DFT results

## SrMg4S3O2 [Cm, #8]
LDA results
electron effective mass m*: 0.27 m₀

## zinc silicon nitride (ZnSiN2) [R3m, #160]
PBEsol+D3(BJ) results
electron effective mass m*: 0.23 m₀

## LiAlTe2O8 [C2/m]
r²SCAN results
electron effective mass m*: 0.46 m₀

## gallium niobate (GaNbO4) [Cmcm, #63]
r2SCAN+D3(BJ) results
electron effective mass m*: 0.92 m₀